{"compound": "TiSiO₄ (titanium orthosilicate)", "space_group": "F-43m, #216", "system": "at 6 GPa", "method": "PBE", "average ε_∞": 2.554, "n_avg (long-wavelength limit, mean over directions)": 1.598, "n_e − n_o": 0.000}